We ran r²SCAN+rVV10 on La4GeSbSe2 in P2/m and found that its width of hyperbolic range is 0.00 eV and its mean interband ε2 from 800 to 2500 nm is 4.1.
When Sr2Au6Sn3 in P-62m is calculated with r²SCAN, the width of hyperbolic range is 0.00 eV and the mean interband ε2 from 800 to 2500 nm is 39.
We ran r²SCAN on Au₄SiBi in No. 63 and found that its width of hyperbolic range is 0.00 eV and its mean interband ε2 from 800 to 2500 nm is 46.
We ran r²SCAN on RhPd2In3 in P4/mmm and found that its width of hyperbolic range is 0.00 eV and its mean interband ε2 from 800 to 2500 nm is 24.
When CaLaPd2In4 in Amm2 is calculated with r²SCAN, the width of hyperbolic range is 0.00 eV and the mean interband ε2 from 800 to 2500 nm is 35.
We ran r²SCAN on Ta₂AgO₆ in No. 123 and found that its width of hyperbolic range is 0.00 eV and its mean interband ε2 from 800 to 2500 nm is 2.3.
We ran r²SCAN on Ni₂ZrHf₃ in No. 63 and found that its width of hyperbolic range is 0.00 eV and its mean interband ε2 from 800 to 2500 nm is 67.
We ran r²SCAN on Ti₃GeO in No. 63 and found that its width of hyperbolic range is 0.00 eV and its mean interband ε2 from 800 to 2500 nm is 39.
When Ni₂Co₃Y in No. 191 is calculated with r²SCAN, the width of hyperbolic range is 0.00 eV and the mean interband ε2 from 800 to 2500 nm is 49.
We ran r²SCAN on Sn₃InMg₅ in No. 193 and found that its width of hyperbolic range is 0.00 eV and its mean interband ε2 from 800 to 2500 nm is 81.
When AuCoTe₄ in No. 12 is calculated with r²SCAN+rVV10, the width of hyperbolic range is 0.00 eV and the mean interband ε2 from 800 to 2500 nm is 44.
We ran r²SCAN on Al₄CuRh₅ in No. 123 and found that its width of hyperbolic range is 0.00 eV and its mean interband ε2 from 800 to 2500 nm is 29.